{"compound": "K₄GeSe₄", "space_group": "P4̄3n, no. 218", "system": "substitutional Br impurity at the Se site (Br_Se), 24i, frac. coords. 0.1 0.35 0.61, growth conditions minimizing the defect's E_form", "method": "r²SCAN+rVV10 with HSE06 band edges", "formation energy with Fermi level at valence band top (charge +1) [eV]": -0.27, "formation energy with Fermi level at valence band top (charge 0) [eV]": 1.35, "formation energy with Fermi level at valence band top (charge -1) [eV]": 3.58}
{"compound": "Al₂Ca₃N₄", "space_group": "C2/c, no. 15", "system": "substitutional La impurity at the Ca site (La_Ca), Wyckoff site 8f, x = 0.12, y = 0.36, z = 0.55, optimal growth conditions for forming this defect", "method": "r²SCAN with HSE06 band edges", "remark": "further charges may be stable", "formation energy with Fermi level at valence band top (charge +1) [eV]": -1.67}
{"compound": "GaS", "space_group": "P6̄m2, no. 187", "system": "substitutional Br impurity at the S site (Br_S), Wyckoff position 2i (2/3, 1/3, 0.15), at the chemical potential limit that most favours the defect", "method": "r²SCAN+rVV10 with HSE06 band edges", "formation energy with Fermi level at valence band top (charge +1) [eV]": -0.14, "formation energy with Fermi level at valence band top (charge 0) [eV]": 1.53, "formation energy with Fermi level at valence band top (charge -1) [eV]": 3.38}
{"compound": "Sb₂S₃", "space_group": "C2/m, no. 12", "system": "Sb vacancy (V_Sb), 4i, frac. coords. 0.25 0 0.68, growth conditions minimizing the defect's E_form", "method": "r²SCAN+rVV10 with HSE06 band edges", "remark": "further charges may be stable", "formation energy with Fermi level at valence band top (charge +1) [eV]": 0.51, "formation energy with Fermi level at valence band top (charge 0) [eV]": 1.98, "formation energy with Fermi level at valence band top (charge -1) [eV]": 2.08, "formation energy with Fermi level at valence band top (charge -3) [eV]": 3.36}